Within PBEsol, atomic silicon adsorbed on the (111) surface of copper (Cu) (Fm-3m) (unreconstructed, with the A step (close-packed, with a square microfacet), on the vicinal (557) surface with terraces 12.4 Å wide, one Si per 7.6 Å of step, with Si in the terrace's middle, bonded to 4 Cu of the terrace) is found to have a Δz above the unrelaxed top layer of the terrace of 1.63 Å and a nearest Si–Cu separation of 2.22 Å. The solute Mn on the (0001) surface of Ru (P63/mmc) (unreconstructed, with the B step (close-packed, with a triangular microfacet), on the vicinal (01-19) surface with terraces 10.5 Å wide on average, between A and B steps in turn, one Mn per 8.1 Å of step, with Mn in place of a top-layer Ru atom in the terrace's middle) was studied in PBEsol, where its Δz above the unrelaxed top layer of the terrace equals -0.04 Å and its nearest Mn–Ru separation equals 2.58 Å. Within PBEsol, adsorbed atomic C on the (110) surface of W (Im-3m) (unreconstructed, with the step along [1-11], on the vicinal (5 4 -1) surface with terraces 11.6 Å wide, one C per 8.2 Å of step, with C in the terrace's middle, bonded to 3 W of the terrace) is found to have a Δz above the unrelaxed top layer of the terrace of 1.02 Å and a nearest C–W separation of 1.99 Å. The solute Pt on the (110) surface of Mo (Im-3m) (unreconstructed, with the step along [1-11], on the vicinal (5 4 -1) surface with terraces 11.5 Å wide, one Pt per 8.1 Å of step, with Pt as an adatom on the terrace) was studied in PBEsol, where its Δz above the unrelaxed top layer of the terrace equals 1.79 Å and its nearest Pt–Mo separation equals 2.50 Å.